* CoNi2B2 (Pnnm): DFT-r2SCAN elastic shear modulus 113 GPa, E 297 GPa
* CsSbO2 (C2/c): AFQMC on cohesion (against r2SCAN) change in cohesive energy on going from DFT to auxiliary-field QMC 0.04 eV per atom
* SrCu2Ni2F12 (Pn-3): r2SCAN+U elastic shear modulus 48 GPa, E 107 GPa
* LuScCl4 (P-3m1): r2SCAN+rVV10 formation energy per atom -2.27 eV per atom
* V5B6 (Cmmm): DFT-r2SCAN elastic shear modulus 249 GPa, E 582 GPa
* Zr7C2 (P63/mmc): DFT-r2SCAN atomic volume 19.5 Å³ per atom
* Zr2TiN (Immm): PBEsol+DMFT at 600 K with a fixed double counting, paramagnetic DMFT gap in the paramagnetic phase 0.0 eV, DMFT mass enhancement 1.08, γ per formula unit (DMFT) 7.8 mJ/(mol K²), largest single-axis instantaneous local moment from dynamical mean-field theory 1.55 μB, largest dynamically screened local magnetic moment along a single axis in the paramagnetic phase (DMFT) 0.14 μB
* Sc3MgFeCo (R3m): DFT-r2SCAN max. atomic moment 2.73 μB, volume magnetization μ0M 0.17 T, absolute spin polarisation at the Fermi level 39 %, energy change from FM to the most stable non-FM ordering 7 meV per magnetic atom
* Rb2CuVO4 (C2/c): DFT-r2SCAN calculated direct band gap 2.37 eV
* ScMgNi5 (R-3m): DFT-r2SCAN atomic volume 12.8 Å³ per atom
* TiGaSn (P1): DFT-r2SCAN atomic volume 21.8 Å³ per atom
* Mo4B (P4/mbm): DFT-r2SCAN formation energy per atom -0.12 eV per atom
* Ir4O (Pm-3m): DFT-r2SCAN net spin moment 0.50 μ_B/atom
* Th3P4-type Th3As4, (310)-oriented surface: r2SCAN+rVV10 (remark: may be polar) surface energy 1.43 J/m²
* Ag3ScGeO5 (C2/m): DFT-r2SCAN net spin moment 0.00 μ_B/atom
* VSb2 (vanadium diantimonide) (I4/mcm): DFT-r2SCAN theoretical density 7.62 g/cm3, energy above the convex hull of competing phases 105 meV atom⁻¹, crystal binding energy relative to isolated atoms 3.34 eV per atom, Fermi-level density of states 0.46 per eV per atom
* CuTi2SbO6 (P21/c): r2SCAN+rVV10 formation energy per atom -2.42 eV per atom
* FeScO3 (P63cm): r2SCAN+U (remark: not an altermagnet, but too close in energy to one to be ranked) degree of spin polarisation of a current flowing in the best direction 0.00 %, maximum altermagnetic splitting ΔE_max 0.00 eV, average AM spin splitting 0.000 eV
* Co2GaTaS6 (I41/amd): r2SCAN+rVV10 theoretical density 5.35 g/cm3, energy above the convex hull of competing phases 140 meV atom⁻¹, crystal binding energy relative to isolated atoms 4.67 eV per atom, Fermi-level density of states 0.34 per eV per atom
* Li14Cu2Os7Ta9O48 (R3): r2SCAN+U elastic shear modulus 101 GPa, E 250 GPa
* Sr2YF7 (I4): DFT-r2SCAN calculated band-gap energy 7.40 eV
* HfO (hafnium(II) oxide) (P-62m): DFT-r2SCAN net spin moment 0.00 μ_B/atom
* LuScFe8B2 (P6/mmm): DFT-r2SCAN K0 162 GPa
* Pb3ZrO5 (P-1), no spin: r2SCAN+rVV10 theoretical density 8.67 g/cm3, crystal binding energy relative to isolated atoms 5.34 eV per atom